Computed values

When BaCuPuS₃ (barium copper plutonium sulfide) (#63) is calculated with DFT-r2SCAN, the dNN(Cu–S) is 2.32 Å, the dNN(Pu–S) is 2.77 Å and the dNN(Ba–S) is 3.15 Å.
When manganese tetrafluoride (#15) is calculated with r2SCAN+U+rVV10, the E_form is -2.42 eV atom⁻¹. Measurements on MnF4 (phase not stated) find a formation enthalpy of -1108 kJ/mol, or -2.297 eV/atom (298 K).
We ran DFT-r2SCAN on intermetallic NiCuGa₆ (#65) and found that its atomic volume is 16.1 A^3/atom.
We ran DFT-r2SCAN on Hf3Zr3MnSb2 (P-62m) and found that its computed electronic band gap Eg with SOC included is 0.00 eV.
When intermetallic Gd₃Mg₃HgIn₂ (#189) is calculated with DFT-r2SCAN, the electronic density of states N(EF) with SO coupling is 0.41 per eV per atom.
We ran DFT-r2SCAN on SrGa₂TiO₆ (strontium gallium titanium oxide) (#15) and found that its effective mass of electrons at an angle of 17° to [101̄] is 1.3 m_0, its effective mass of electrons at an angle of 5° to [101] is 1.7 m_0 and its b-axis electron effective mass is 2.6 m_0.
We ran r2SCAN+rVV10 on Sr₂SnS₄ (strontium tin sulfide) (#65) and found that its dE_g/dP is 15.0 meV/GPa, its computed volume deformation potential of the band gap aV is -0.66 eV, its computed logarithmic volume derivative of the minimum direct bandgap is -0.66 eV and its B is 43.9 GPa.
When marcasite FeTe2 (Pnnm) is calculated with DFT-r2SCAN, the dNN(Fe–Te) is 2.55 Å.
When Sc2AgSe (Cmcm) is calculated with DFT-r2SCAN, the optical dielectric constant (real part, 633 nm) is -2.1 and the imaginary permittivity ε″ at 633 nm is 7.9.
When Pb₂As₃O₆Cl (#62) is calculated with DFT-HSE06, the computed VBM–CBM gap is 4.56 eV.
When KFeCr₂O₈ (potassium iron chromium oxide) (#147) is calculated with r2SCAN+U, the magnetic moment per atom is 0.00 μ_B/atom.
We ran DFT-r2SCAN on Al₂Sr₅Si₂N₈ (#60) and found that its electron effective mass mn* (density of states) is 1.7 m_0, its NC (300 K) is 5.7e+19 cm^-3, its energy offset of the second conduction band from the first is 0.00 eV, its hole eff. mass is 2.1 m_0, its valence-band density-of-states effective mass is 2.6 m_0 and its valence-band effective DOS at 300 K is 1.1e+20 cm^-3.